HISS gives MAX-phase Ti2AlN (+2% strain along the [1-100] axis, no transverse cell relaxation) a computed E_gap of 0.00 eV. Experiment gives unstrained Ti2AlN (MAX phase, P63/mmc) a band gap of 0 eV (a metal, no gap).
AM05 predicts that InGaTe (space group P3m1) (+2% uniaxial strain along [0001], other dimensions held) has an average DOS within approximately ±0.2 eV of the Fermi level of 0.326 states/eV per atom and a mean Fermi speed of 8.182 10⁵ m/s.